DFT-r2SCAN predicts that BiPd<sub>9</sub>Nb<sub>2</sub> (#123) has a formation energy of -0.32 eV/atom.

r2SCAN+U gives CeCr(AsO4)2 (P-3) a formation energy of -2.19 eV/atom.

DFT-r2SCAN predicts that Ca<sub>3</sub>Ge<sub>2</sub>N<sub>2</sub> (#11) has a formation energy of -0.89 eV/atom.

DFT-r2SCAN predicts that BeCu<sub>4</sub>Hf (#160) has a formation energy of -0.18 eV/atom.

DFT-r2SCAN predicts that FeBiIO<sub>6</sub> (#163) has a formation energy of -0.90 eV/atom.

DFT-r2SCAN predicts that Am3Si4 (Immm) has a formation energy of -0.61 eV/atom.

DFT-r2SCAN gives CuAg<sub>2</sub>NaCl<sub>6</sub> (#1) a formation energy of -0.91 eV/atom.

r2SCAN+rVV10 gives C8H10Ag2N6O4S (C2/c) a formation energy of -0.30 eV/atom.

r2SCAN+rVV10 gives C<sub>16</sub>H<sub>8</sub>F<sub>8</sub>I<sub>4</sub>S<sub>2</sub> (#2) a formation energy of -0.36 eV/atom.

r2SCAN+rVV10 predicts that C<sub>17</sub>H<sub>16</sub>O<sub>3</sub> (#4) has a formation energy of -0.15 eV/atom.

DFT-r2SCAN gives Zn<sub>3</sub>Cu<sub>6</sub>Fe (#11) a formation energy of -0.02 eV/atom.

DFT-r2SCAN predicts that MnN (#194) has a formation energy of -0.46 eV/atom.

r2SCAN+U gives A-site-ordered perovskite Ru<sub>4</sub>Cu<sub>3</sub>NdO<sub>12</sub> a formation energy of -1.44 eV/atom.

r2SCAN+rVV10 gives PuInRb<sub>2</sub>Cl<sub>6</sub> (#14) a formation energy of -2.12 eV/atom.

DFT-r2SCAN predicts that Zn<sub>2</sub>Au<sub>3</sub>Mg (#65) has a formation energy of -0.36 eV/atom.

DFT-r2SCAN predicts that In<sub>2</sub>Ba<sub>5</sub> (#15) has a formation energy of -0.36 eV/atom.